Simulation summary

compound	functional	remark	transition level above valence band (+1/0) [eV]	transition level below conduction band (+1/0) [eV]	transition level relative to the vacuum level (+1/0) [eV]
vacancy of Se beside a vacancy of Se across the layer in free-standing monolayer SnSe (puckered)	rev-vdW-DF2	one charge is never the lowest in HSE06 (negative U); such values missed their lab check	0.09	0.92	-4.45